DFT results

## Zn-Au-Al compound ZnAu2Al (P6_3/mmc, No. 194)
hybrid DFT (HSE06) results
energy of formation: -0.28 eV per atom

## Ti-Nb compound TiNb (Pm-3m, No. 221)
RPA@r2SCAN results
energy of formation: 0.11 eV per atom

## Pb2ZrTiO6 (Cm)
DFT (r2SCAN) results
energy of formation: -2.62 eV per atom

## Mg-Sc-Zn-Ag compound Mg4Sc4ZnAg (Cmmm, No. 65)
SevenNet-l3i5 (machine-learned potential) results
remark: doubtful: it relaxed to a cell whose proportions differ from the given one's by over 8%
energy of formation: -0.15 eV per atom